DFT results

amorphous SiO₂ surface with a coverage of 4.1 OH/nm², etch step (*O)2SiF2 + Cl2(g) → (*O)SiClF2 + *OCl (Cl2 breaking the Si-O back bond; once the site has reacted with 1 HF), Si center, neighbors before reaction F (1.57 Å), F (1.58 Å), O (1.60 Å) and O (1.61 Å), scission of the 1.60 Å bond, 1.45 nm² cell by transition-state theory on HSE06-D3(BJ)//r²SCAN+rVV10 (remark: r2SCAN+rVV10 missed its lab check on barriers; a higher saddle may lie on the way; a lower path may exist; a spin crossing wasn't calculated; one patch of a glass that a learned potential made; one site of one small amorphous model; the surface is metastable, as it has a lower form) => log10 of the rate of crossing the barrier in s⁻¹ (from the gas at 1 Torr, per free site, 25 °C) -47.5, log10 of the rate of crossing the barrier in s⁻¹ (from the gas at 1 Torr, per free site, 250 °C) -26.2, log10 of the rate of crossing the barrier in s⁻¹ (from the gas at 1 Torr, per free site, 600 °C) -14.6, log10 of the rate constant of crossing the barrier in s⁻¹ (from the adsorbed state, 25 °C) -44.8, log10 of the rate constant of crossing the barrier in s⁻¹ (from the adsorbed state, 250 °C) -20.4, log10 of the rate constant of crossing the barrier in s⁻¹ (from the adsorbed state, 600 °C) -7.4
Ge(111), with one H on each top Ge atom, etch step (*Ge)3Ge(OCH3) + HCl(g) → (*Ge)2GeCl(OCH3) + *GeH (HCl breaking the Ge-Ge back bond), 1.25 nm² cell by transition-state theory on RPBE//r²SCAN+rVV10 (remark: r2SCAN+rVV10 missed its lab check on barriers) => log10 of the rate of crossing the barrier in s⁻¹ (from the gas at 1 Torr, per free site, 25 °C) -29.7, log10 of the rate of crossing the barrier in s⁻¹ (from the gas at 1 Torr, per free site, 250 °C) -15.6, log10 of the rate of crossing the barrier in s⁻¹ (from the gas at 1 Torr, per free site, 600 °C) -8.0